## Cs3BP2 (space group C2/c), (11-1) face
DFT-r2SCAN results
surface formation energy: 0.17 J/m^2